Calculated properties

| Formula | Case | Functional | Remark | Result |
|---|---|---|---|---|
| Al(CH3)3Cl* → Al(CH3)3* + Cl* on D0₂₃-ZrAl3(110), Al-terminated | - | r2SCAN+rVV10//rev-vdW-DF2 | the same calculation in rev-vdW-DF2 missed its lab check | activation barrier from the adsorbed reactant 0.67 eV |
| the reaction Sc(Me-amd)3* → Sc(CH3NC(CH3)NCH2)(Me-amd)2* + H* on Al/Sc-terminated Al3Sc(111) precovered with 6.9 H per nm² | 2.03 nm² cell, Me-amd: N,N'-dimethylacetamidinate | r2SCAN+rVV10//rev-vdW-DF2 | the same calculation in rev-vdW-DF2 missed its lab check on clean surfaces' barriers; the layer rearranges into a higher form than its reference, and a lower one may exist; the search may have missed a lower arrangement of the layer | activation barrier from the adsorbed reactant 1.27 eV; energy of the transition state relative to the gas-phase reactant -0.73 eV |
| reaction Ta(Cp)* → Ta* + (Cp)* on Si-terminated TaSi2(10-12) precovered with 15.7 Si per nm² | slab area 1.53 × 10⁻¹⁴ cm² per cell | r2SCAN+rVV10//rev-vdW-DF2 | the same calculation in rev-vdW-DF2 missed its lab check on clean surfaces' barriers; the surface itself rearranges; the layer has a lower arrangement that the search missed; the layer is metastable; DFT didn't follow the whole path | activation barrier from the adsorbed reactant 3.63 eV |
| reaction Al(iPr-amd)(C2H5)* → Al(C2H5)* + iPr-amd* on Al/Cu-terminated η2-CuAl(001) (axes b < c < a) | iPr-amd: N,N'-diisopropylacetamidinate | rev-vdW-DF2 | this method missed its lab check; a much lower path may exist | activation barrier from the adsorbed reactant 1.24 eV |
| CH2C(CH2)NCHCHN(a) → CH2C(CH2)N(a) + CHCHN(a) at the Al-terminated NiAl(100) surface | - | RPBE//rev-vdW-DF2 | - | activation barrier from the adsorbed reactant 1.26 eV |
| the reaction SiH3CH3* → SiH2CH3* + H* on Si-terminated NiSi2(111) precovered with 7.8 CO per nm² | 1.15 nm² cell | optB88-vdW//rev-vdW-DF2 | the same calculation in rev-vdW-DF2 missed its lab check on clean surfaces' barriers; an adsorbed state may be short-lived; the layer has a lower arrangement that the search missed; the surface itself rearranges; the layer is metastable | activation barrier from the adsorbed reactant 0.55 eV |
| surface reaction SiClF3_ads → SiClF2_ads + F_ads on tetragonal MoSi2(110) terminated by both Mo and Si atoms | - | RPBE//rev-vdW-DF2 | DFT didn't follow the whole path; the reactant is unbound in this method, so this means little | activation barrier from the adsorbed reactant 0.80 eV |
| RhCl2* dissociation to RhCl* and Cl* on the Al/Rh-terminated RhAl(110) surface at a preadsorbed CH coverage of 7.9 nm⁻² | slab area 1.01 × 10⁻¹⁴ cm² per cell | optB88-vdW//rev-vdW-DF2 | the same calculation in rev-vdW-DF2 missed its lab check on clean surfaces' barriers; the surface itself rearranges; the barrier may be too high, as the path starts above the reactants' lowest state; the saddle has no imaginary mode on a rigid slab; the layer rearranges into a higher form than its reference, and a lower one may exist; the search may have missed a lower arrangement of the layer; the barrier may be too low, as DFT didn't follow the whole path | activation barrier from the adsorbed reactant 1.41 eV; reverse activation barrier from the separately adsorbed products 1.14 eV |
| surface reaction CHC(O)CCHO_ads → CHCC(CH)O_ads + O_ads on single-crystal Ir(100) | - | optB88-vdW//rev-vdW-DF2 | the same calculation in rev-vdW-DF2 missed its lab check; the barrier may be too low, as DFT didn't follow the whole path | activation barrier from the adsorbed reactant 1.06 eV |
| reaction Co(CO)3(NO)* → Co(CO)2(NO)* + CO* on Al/Co-terminated CoAl(110) precovered with 2.2 CH3CH(CH2)CH3 per nm² | slab area 0.91 × 10⁻¹⁴ cm² per cell | rev-vdW-DF2 | this method missed its lab check on clean surfaces' barriers; an adsorbed state may be short-lived; it may split as it lands; the saddle is mainly another motion than the bond's breaking | activation barrier from the adsorbed reactant 0.01 eV |
| dissociation step *Hf(NH2)(HF)F → *Hf(NH2)F + *HF on the (100) facet of HfN terminated by both Hf and N | - | r2SCAN+rVV10//rev-vdW-DF2 | the same calculation in rev-vdW-DF2 missed its lab check; freeing the products takes more than this barrier; a reactant or product has no intact minimum | activation barrier from the adsorbed reactant 0.33 eV |
| reaction Rh(EtCp)(chd)* → Rh(cyclo[CH2CHCHCHCHCH])(EtCp)* + H* on Rh(211) | chd: 1,3-cyclohexadiene | r2SCAN+rVV10//rev-vdW-DF2 | the same calculation in rev-vdW-DF2 missed its lab check; an adsorbate's ring lies on the surface, and has nearly left its metal; the slab's lower magnetic state isn't used; further bonds break past the saddle | activation barrier from the adsorbed reactant 0.56 eV |